| Formula | Symmetry | System | Method | Result |
|---|---|---|---|---|
| magnesium zinc selenide MgZnSe2 | #8 | +2.4% axial strain in the [001] direction | DFT (PBE) | calculated lowest direct bandgap 1.808 eV |
| molybdenum chromium nitride Mo3CrN4 | #12 | +0.5% axial strain in the [0001] direction | DFT (PBEsol) | net spin moment 0.0 μB/atom |
| GaAlAsSb | #156 | - | PET-OMat-S (machine-learned potential) | volume 27 Å^3/atom |
| LiCu3O2 | R-3m | - | PBE+D3(BJ) | harmonic average of the effective mass of holes over crystal directions 0.502 m_0 |
| InS | - | sheet, +2.4% biaxial strain in its plane | PBE+D3 | ionisation energy 6.1 eV |
| Cr2SSe | P3m1 | - | DFT (PBEsol) | volume 22 Å^3/atom |
| MgSnO3 | P4mm | - | PBE+D3(BJ) | formation energy per atom -1.8 eV/atom |
| gallium aluminum nitride GaAl2N3 | #186 | - | revPBE+D3(BJ) | harmonic average of the effective mass of holes over crystal directions 0.784 m_0 |